DFT results

| Compound | Space group | Functional | Result |
|---|---|---|---|
| orthorhombic BeSiN2 | Pna21 | a calculation of effective masses (r²SCAN on HSE06's structure, without spin-orbit coupling) | energy separation between the highest and second-highest valence bands at the VBM k-point 0.03 eV |
| LiBS2 | I-42d | a calculation of effective masses (r²SCAN on HSE06's structure, without spin-orbit coupling) | energy separation between the highest and second-highest valence bands at the VBM k-point 0.70 eV |
| ordered Sr0.5Ca0.5NdGaO4 | P2_1 | r²SCAN | energy separation between the highest and second-highest valence bands at the VBM k-point 0.00 eV |
| MgGaSiN3 | P2_1 | a calculation of effective masses (r²SCAN on HSE06's structure, without spin-orbit coupling) | energy separation between the highest and second-highest valence bands at the VBM k-point 0.11 eV |
| CaFe2O4-type BaLa2O4 | - | a calculation of effective masses (r²SCAN on HSE06's structure, without spin-orbit coupling) | energy separation between the highest and second-highest valence bands at the VBM k-point 0.00 eV |
| β-CuSCN | R3m | a calculation of effective masses (r²SCAN on HSE06's structure, without spin-orbit coupling) | energy separation between the highest and second-highest valence bands at the VBM k-point 0.00 eV |
| SrO | P6_3/mmc | a calculation of effective masses (r²SCAN on HSE06's structure, without spin-orbit coupling) | energy separation between the highest and second-highest valence bands at the VBM k-point 0.26 eV |
| 4H-SiC | P6_3mc | a calculation of effective masses (r²SCAN on HSE06's structure, without spin-orbit coupling) | energy separation between the highest and second-highest valence bands at the VBM k-point 0.00 eV |
| MgBe3S4 | P6_3mc | a calculation of effective masses (r²SCAN on HSE06's structure, without spin-orbit coupling) | energy separation between the highest and second-highest valence bands at the VBM k-point 0.00 eV |
| Be2Si3CN4 | F222 | a calculation of effective masses (r²SCAN on HSE06's structure, without spin-orbit coupling) | energy separation between the highest and second-highest valence bands at the VBM k-point 0.06 eV |
| AgGaSi3H2Br3 | P-1 | r²SCAN | energy separation between the highest and second-highest valence bands at the VBM k-point 0.02 eV; smallest separation ΔE_min to the next band for near-edge hole states 0.01 eV; absolute VBM offset between spin channels 0.00 eV |
| BiCuO2 | P2_1/m | r²SCAN | energy separation between the highest and second-highest valence bands at the VBM k-point 0.54 eV |